First-principles data

Compound  Functional  Remark  Reaction energy at infinite separation of the adsorbed species [eV]
loss of one H atom from adsorbed CH2NH to the Ru(0001) surface, leaving CHNH* and H*  RPBE//rev-vdW-DF2  not checked against measurements  -0.40
ring cleavage of surface-bound cyclo[CCCHCHCH] to give the open-chain species CCHCHCHC* on Mo(110)  r2SCAN+rVV10//rev-vdW-DF2  not checked against measurements  -0.46